Simulation summary

[r²SCAN+D3(BJ)] C₇H₉N (Fdd2): calculated lowest direct band-gap energy E_dir = 4.418 eV
[r²SCAN+D3(BJ)] C₁₈H₁₄O₂Se₂ (P1̄), at a pressure of 2 GPa: calculated lowest direct band-gap energy E_dir = 0.990 eV
[LDA] Hf1 S2 Se2 Ti1 (P2/m), keeping the HfZrS₂Se₂ lattice: calculated lowest direct band-gap energy E_dir = 0.264 eV
[PBE0-1/3] O2 S1 (Aea2): calculated lowest direct band-gap energy E_dir = 6.510 eV